Calculated properties

[r2SCAN ΔSCF on r2SCAN+rVV10 geometries] hydroxylated (001) surface of monoclinic HfO2 with 7.6 bridging OH groups per nm², Hf atom (in C6H17HfN2O; bonded to 2 N and O, and to 3 O of the surface) of the adsorbed product of the step O-Hf(NEtMe)3* + H2O → O-Hf(NEtMe)2(OH)* + HNEtMe (earlier: Hf(NEtMe)4 binds at O-H and loses NEtMe as HNEtMe), coverage 0.95 per nm² (remark: not checked against measurements; the product may have lower forms; less sure for a transition metal in a compound): core-level Hf 4f7/2 binding-energy shift (relative to Hf bonded to 4 N in gaseous Hf(NEtMe)4) = 0.69 eV, initial-state part of the Hf 4f7/2 shift (relative to Hf bonded to 4 N in gaseous Hf(NEtMe)4) = 1.41 eV, final-state (screening) part of the Hf 4f7/2 shift (relative to Hf bonded to 4 N in gaseous Hf(NEtMe)4) = -0.72 eV
[PBEsol ΔSCF on r2SCAN+rVV10 geometries] α-cristobalite SiO2(101) surface with 4.9 single silanol groups per nm², Hf atom (in C16H41HfN4; bonded to 4 N, and to O of the surface) of reacted Hf(NEt2)4 (turned into C16H41HfN4 (with H from the slab, on O)), coverage 0.61 per nm² (remark: not checked against measurements; other products may be lower; less sure for a transition metal in a compound): core-level Hf 4f7/2 binding-energy shift (relative to Hf bonded to 4 N in gaseous Hf(NEt2)4) = 0.37 eV